Simulation summary

r²SCAN gives GaSbO4 in P-42_1m, #113 a shear modulus of elasticity of 111 GPa and a Young's modulus (Y) of 284 GPa.

linear response in r2SCAN predicts that the Sm-Bi compound Sm3Bi7 in Immm, #71 has an electron-phonon coupling strength of 0.78.

HSE predicts that Li3UF6 (lithium uranium fluoride) in Cmcm, #63 has a net magnetization of 0.3 μ_B/atom.

r²SCAN gives the (001) surface of Sc2Te3 in Fddd a surface energy γ of 0.4 J m-2.

r2SCAN+rVV10 predicts that NaAl2GeAs in P3m1, #156 has a shear modulus of elasticity of 33 GPa and a Young's modulus (Y) of 79 GPa.

r²SCAN predicts that a (102) slab of BaCdO2 (barium cadmium oxide) in Pnma, #62 has a surface energy γ of 0.8 J m-2.

r²SCAN predicts that GdBiCr2O6 (gadolinium bismuth chromium oxide) in Pmn2_1, #31 has a cell volume per atom of 11 Å^3/atom.

r²SCAN gives TaFe2Ru9Ga2Al4 in C2/m, #12 a cell volume per atom of 14 Å^3/atom.

r2SCAN+U predicts that a (111) slab of BaMnFeF7 (barium manganese iron fluoride) in P2_1/c, #14 has a surface energy γ of 0.5 J m-2.

r²SCAN gives BePo in P6_3mc, #186 (temperature: 300) a lattice thermal conductivity along the most conductive direction at 300 K (BTE, r2SCAN) of 36.17 W/m-K, an isotropic average of the lattice thermal conductivity tensor at 300 K without isotopic disorder (phonon Boltzmann equation, r2SCAN meta-GGA) of 35.63 W/m-K, a four-phonon contribution to the total scattering rate of heat-carrying phonons at 300 K (BTE, r2SCAN) of 10.1 %, a thermal-conductivity-weighted median phonon mean free path at 300 K from r2SCAN BTE calculations of 114.1 nm, a r2SCAN-BTE κ_l ∥ a at 300 K of 36.17 W/m-K and a b-axis lattice thermal conductivity at 300 K from the Boltzmann transport equation with r2SCAN of 36.17 W/m-K.

HSE06 with spin-orbit coupling predicts that SnPo in Fm-3m, #225 has a SOC-included electronic gap at the HSE06 level of 0.00 eV and an E_inv (HSE06, negative for inverted bands) of -0.67 eV.

r²SCAN gives the WTcSiP(001) surface in Pmm2, #25 a surface energy γ of 2.2 J m-2.